First-principles data

Compound; Space group; Theory; Elastic stiffness constant C44 [GPa]; Poisson's ratio (Voigt–Reuss–Hill average); Longitudinal acoustic velocity (polycrystalline average) [km s⁻¹]; S-wave velocity of the polycrystalline material [km s⁻¹]; Elastic Debye temperature θD [K]
cubic LiMg₂Hg; Fm3̄m; GGA-PBE; 47.13; 0.239; 3.823; 2.238; 274.0